DFT results

HfCrAs4 [Cm] / PBEsol / average Cr-site bond length (11 nearest neighbors) 2.735 Å